First-principles data

orthorhombic La2Ru5B4 (Fmmm)
functional: r2SCAN
bare plasma frequency ωpl: 2.92 eV
RMS Fermi velocity: 2.71 ×10⁵ m/s
resistivity–mean free path product (ρλ): 17.1 ×10⁻¹⁶ Ω m²
lowest free-carrier plasma energy: 2.64 eV
maximum Drude plasma frequency: 3.19 eV
product of resistivity and electron mean free path along the most favourable axis: 15.4 ×10⁻¹⁶ Ω m²

orthorhombic Y5In2Ga (Pbam)
functional: r2SCAN
bare plasma frequency ωpl: 1.75 eV
RMS Fermi velocity: 2.20 ×10⁵ m/s
resistivity–mean free path product (ρλ): 37.4 ×10⁻¹⁶ Ω m²
lowest free-carrier plasma energy: 1.51 eV
maximum Drude plasma frequency: 1.93 eV
product of resistivity and electron mean free path along the most favourable axis: 32.9 ×10⁻¹⁶ Ω m²

hexagonal MnNi5 (P-62m)
functional: r2SCAN
bare plasma frequency ωpl: 4.81 eV
RMS Fermi velocity: 3.37 ×10⁵ m/s
resistivity–mean free path product (ρλ): 10.9 ×10⁻¹⁶ Ω m²
lowest free-carrier plasma energy: 4.14 eV
maximum Drude plasma frequency: 5.11 eV
product of resistivity and electron mean free path along the most favourable axis: 10.1 ×10⁻¹⁶ Ω m²

tetragonal BaCoRhGe2 (I-4m2)
functional: r2SCAN
bare plasma frequency ωpl: 2.67 eV
RMS Fermi velocity: 4.75 ×10⁵ m/s
resistivity–mean free path product (ρλ): 34.1 ×10⁻¹⁶ Ω m²
lowest free-carrier plasma energy: 2.41 eV
maximum Drude plasma frequency: 3.13 eV
product of resistivity and electron mean free path along the most favourable axis: 28.6 ×10⁻¹⁶ Ω m²

Ca2Pd4AgSb3 (P-4m2)
functional: r2SCAN
bare plasma frequency ωpl: 4.11 eV
RMS Fermi velocity: 5.62 ×10⁵ m/s
resistivity–mean free path product (ρλ): 17.1 ×10⁻¹⁶ Ω m²
lowest free-carrier plasma energy: 3.18 eV
maximum Drude plasma frequency: 4.51 eV
product of resistivity and electron mean free path along the most favourable axis: 14.7 ×10⁻¹⁶ Ω m²

monoclinic La2GaSi2 (C2/m)
functional: r2SCAN
bare plasma frequency ωpl: 2.37 eV
RMS Fermi velocity: 4.19 ×10⁵ m/s
resistivity–mean free path product (ρλ): 38.5 ×10⁻¹⁶ Ω m²
lowest free-carrier plasma energy: 2.18 eV
maximum Drude plasma frequency: 2.55 eV
product of resistivity and electron mean free path along the most favourable axis: 32.4 ×10⁻¹⁶ Ω m²

epsilon-copper(I) antimonide
functional: r2SCAN
bare plasma frequency ωpl: 4.81 eV
RMS Fermi velocity: 7.01 ×10⁵ m/s
resistivity–mean free path product (ρλ): 15.9 ×10⁻¹⁶ Ω m²
lowest free-carrier plasma energy: 4.35 eV
maximum Drude plasma frequency: 5.06 eV
product of resistivity and electron mean free path along the most favourable axis: 14.6 ×10⁻¹⁶ Ω m²

La2Ni2Sn3 (Cmcm)
functional: r2SCAN
bare plasma frequency ωpl: 2.05 eV
RMS Fermi velocity: 2.86 ×10⁵ m/s
resistivity–mean free path product (ρλ): 36.6 ×10⁻¹⁶ Ω m²
lowest free-carrier plasma energy: 1.74 eV
maximum Drude plasma frequency: 2.28 eV
product of resistivity and electron mean free path along the most favourable axis: 29.6 ×10⁻¹⁶ Ω m²

trigonal Ag7Au3Sb (P3m1)
functional: r2SCAN
bare plasma frequency ωpl: 4.94 eV
RMS Fermi velocity: 8.19 ×10⁵ m/s
resistivity–mean free path product (ρλ): 17.3 ×10⁻¹⁶ Ω m²
lowest free-carrier plasma energy: 4.55 eV
maximum Drude plasma frequency: 5.65 eV
product of resistivity and electron mean free path along the most favourable axis: 13.5 ×10⁻¹⁶ Ω m²

orthorhombic La5Sn11 (Immm)
functional: r2SCAN
bare plasma frequency ωpl: 3.57 eV
RMS Fermi velocity: 5.70 ×10⁵ m/s
resistivity–mean free path product (ρλ): 25.0 ×10⁻¹⁶ Ω m²
lowest free-carrier plasma energy: 1.71 eV
maximum Drude plasma frequency: 4.54 eV
product of resistivity and electron mean free path along the most favourable axis: 16.1 ×10⁻¹⁶ Ω m²

rhombohedral MgPd3Zn3 (R-3m)
functional: r2SCAN
bare plasma frequency ωpl: 5.41 eV
RMS Fermi velocity: 6.83 ×10⁵ m/s
resistivity–mean free path product (ρλ): 12.9 ×10⁻¹⁶ Ω m²
lowest free-carrier plasma energy: 5.31 eV
maximum Drude plasma frequency: 5.62 eV
product of resistivity and electron mean free path along the most favourable axis: 12.1 ×10⁻¹⁶ Ω m²

tetragonal Ta3Mn2Rh (P4/mmm)
functional: r2SCAN
bare plasma frequency ωpl: 3.61 eV
RMS Fermi velocity: 3.65 ×10⁵ m/s
resistivity–mean free path product (ρλ): 15.2 ×10⁻¹⁶ Ω m²
lowest free-carrier plasma energy: 2.23 eV
maximum Drude plasma frequency: 4.13 eV
product of resistivity and electron mean free path along the most favourable axis: 11.8 ×10⁻¹⁶ Ω m²

half-Heusler MnCoSb (F-43m)
functional: r2SCAN
bare plasma frequency ωpl: 3.70 eV
RMS Fermi velocity: 3.58 ×10⁵ m/s
resistivity–mean free path product (ρλ): 13.8 ×10⁻¹⁶ Ω m²
current spin polarization: 70 %

orthorhombic Y2CoRhGa4 (Amm2)
functional: r2SCAN
bare plasma frequency ωpl: 2.50 eV
RMS Fermi velocity: 2.52 ×10⁵ m/s
resistivity–mean free path product (ρλ): 22.6 ×10⁻¹⁶ Ω m²
lowest free-carrier plasma energy: 2.34 eV
maximum Drude plasma frequency: 2.70 eV
product of resistivity and electron mean free path along the most favourable axis: 18.8 ×10⁻¹⁶ Ω m²

Pd4Au7 (P-1)
functional: r2SCAN
bare plasma frequency ωpl: 6.00 eV
RMS Fermi velocity: 8.93 ×10⁵ m/s
resistivity–mean free path product (ρλ): 12.7 ×10⁻¹⁶ Ω m²
lowest free-carrier plasma energy: 5.50 eV
maximum Drude plasma frequency: 6.45 eV
product of resistivity and electron mean free path along the most favourable axis: 11.3 ×10⁻¹⁶ Ω m²

rhombohedral Mg2PdSi (R3m)
functional: r2SCAN
bare plasma frequency ωpl: 6.08 eV
RMS Fermi velocity: 9.80 ×10⁵ m/s
resistivity–mean free path product (ρλ): 13.2 ×10⁻¹⁶ Ω m²
lowest free-carrier plasma energy: 4.31 eV
maximum Drude plasma frequency: 6.80 eV
product of resistivity and electron mean free path along the most favourable axis: 10.8 ×10⁻¹⁶ Ω m²

cubic Sr12Ag6Al (Im-3)
functional: r2SCAN
bare plasma frequency ωpl: 1.78 eV
RMS Fermi velocity: 2.41 ×10⁵ m/s
resistivity–mean free path product (ρλ): 40.5 ×10⁻¹⁶ Ω m²

orthorhombic FeRh4Ir (Pmmm)
functional: r2SCAN
bare plasma frequency ωpl: 4.88 eV
RMS Fermi velocity: 3.09 ×10⁵ m/s
resistivity–mean free path product (ρλ): 7.32 ×10⁻¹⁶ Ω m²
lowest free-carrier plasma energy: 3.54 eV
maximum Drude plasma frequency: 6.43 eV
product of resistivity and electron mean free path along the most favourable axis: 4.62 ×10⁻¹⁶ Ω m²

Mg2PdAu8 (C2/m)
functional: r2SCAN
bare plasma frequency ωpl: 6.39 eV
RMS Fermi velocity: 10.1 ×10⁵ m/s
resistivity–mean free path product (ρλ): 12.7 ×10⁻¹⁶ Ω m²
lowest free-carrier plasma energy: 5.99 eV
maximum Drude plasma frequency: 6.68 eV
product of resistivity and electron mean free path along the most favourable axis: 12.0 ×10⁻¹⁶ Ω m²

monoclinic SrPd2Al8 (C2/m)
functional: r2SCAN
bare plasma frequency ωpl: 4.73 eV
RMS Fermi velocity: 7.81 ×10⁵ m/s
resistivity–mean free path product (ρλ): 18.1 ×10⁻¹⁶ Ω m²
lowest free-carrier plasma energy: 4.22 eV
maximum Drude plasma frequency: 4.99 eV
product of resistivity and electron mean free path along the most favourable axis: 16.4 ×10⁻¹⁶ Ω m²

orthorhombic Nb12RuIn3 (Pmmm)
functional: r2SCAN
bare plasma frequency ωpl: 2.68 eV
RMS Fermi velocity: 2.52 ×10⁵ m/s
resistivity–mean free path product (ρλ): 18.9 ×10⁻¹⁶ Ω m²
lowest free-carrier plasma energy: 2.46 eV
maximum Drude plasma frequency: 3.03 eV
product of resistivity and electron mean free path along the most favourable axis: 16.0 ×10⁻¹⁶ Ω m²

GaSn2 (C2/m)
functional: r2SCAN
bare plasma frequency ωpl: 9.55 eV
RMS Fermi velocity: 13.5 ×10⁵ m/s
resistivity–mean free path product (ρλ): 7.61 ×10⁻¹⁶ Ω m²
lowest free-carrier plasma energy: 9.16 eV
maximum Drude plasma frequency: 9.88 eV
product of resistivity and electron mean free path along the most favourable axis: 7.15 ×10⁻¹⁶ Ω m²

rhombohedral Sc3Zn8Al (R3m)
functional: r2SCAN
bare plasma frequency ωpl: 3.61 eV
RMS Fermi velocity: 3.91 ×10⁵ m/s
resistivity–mean free path product (ρλ): 16.1 ×10⁻¹⁶ Ω m²
lowest free-carrier plasma energy: 2.71 eV
maximum Drude plasma frequency: 3.99 eV
product of resistivity and electron mean free path along the most favourable axis: 13.4 ×10⁻¹⁶ Ω m²

tetragonal LaCu4Al2 (I4/mmm)
functional: r2SCAN
bare plasma frequency ωpl: 4.66 eV
RMS Fermi velocity: 5.69 ×10⁵ m/s
resistivity–mean free path product (ρλ): 13.8 ×10⁻¹⁶ Ω m²
lowest free-carrier plasma energy: 4.47 eV
maximum Drude plasma frequency: 5.02 eV
product of resistivity and electron mean free path along the most favourable axis: 11.7 ×10⁻¹⁶ Ω m²